formula; space group; system; theory; remark; result
orthorhombic GaAlO3; Pna21, orthorhombic; silicon dopant on an aluminum site (Si_Al), 4a position with (x, y, z) = (0.18, 0.47, 0.2); DD-RSH-CAM; further charges may be stable; "(+/-) charge transition level above the VBM 6.73 eV; (+/-) charge transition level below the CBM 0.27 eV"
ZrxHf1−xCuSi2 (x = 0.5); P4/nmm, tetragonal; randomly mixed alloy; r2SCAN; -; mean atomic volume 15.2 Å³ per atom
zinc-blende aluminum arsenide; F-43m, cubic; beryllium dopant on an aluminum site complexed with an aluminum-site vacancy (Be_Al–V_Al); HSE06; Be_Al–v_Al can rearrange into a lower defect; "total magnetization for charge state q = -3 1 μ_B; total magnetization for charge state q = -4 0 μ_B"
triclinic CaZrGeO5; P-1, triclinic; aluminum dopant on a zirconium site (Al_Zr), 1a position with (x, y, z) = (0, 0, 0); r²SCAN with HSE06 band edges; further charges may be stable; "N_unpaired (q = 0) 1; N_unpaired (q = -1) 0.00"
beta-silicon nitride; -; hafnium dopant on a silicon site complexed with a magnesium dopant on a silicon site (Hf_Si–Mg_Si); HSE06; shallow levels aren't counted; lowest stable q -2 e
zircon-type hafnium silicate; -; diffusion of interstitial helium, neutral; r2SCAN; -; "migration energy (E_m) parallel to [0 0 1] 0.06 eV; migration barrier ΔE_m in all three dimensions (upper limit) 0.44 eV"
triclinic Ba2Sr13; P-1, triclinic; neutral barium-site vacancy (V_Ba), in the barium-rich limit; r2SCAN; -; energy of formation with atoms fixed at their unrelaxed positions 1.13 eV
cubic BiRhS; P213, cubic; fluorine dopant on a sulfur site (F_S), at the defect's most favorable μ limit; r²SCAN with HSE06 band edges; further charges may be stable; formation energy with the Fermi level at midgap 1.26 eV